{"compound": "NaHf3N4 (0001)", "space_group": "#194", "method": "r2SCAN", "E_surf [J/m²]": 1.10}
{"compound": "Cu3POSe3 (001)", "space_group": "#8", "method": "r2SCAN", "remark": "may be polar", "E_surf [J/m²]": 0.58}
{"compound": "Mg6Zn5In2Sb2O18F2 (100)", "space_group": "#82", "method": "r2SCAN", "E_surf [J/m²]": 1.26}
{"compound": "D019 MgCd3", "space_group": "P63/mmc", "system": "(10-10) surface", "method": "r²SCAN+rVV10", "E_surf [J/m²]": 0.73}